DFT results

matlockite-type barium fluoride iodide / PBE0 / formation energy from the elements -3.1 eV per atom
tetragonal NpCm₂Si₂ (P4/mbm, no. 127) / r2SCAN meta-GGA / mass density 10.74 g/cm³ / cohesive energy per atom 4.82 eV per atom / DOS(E_F) 0.55 per eV per atom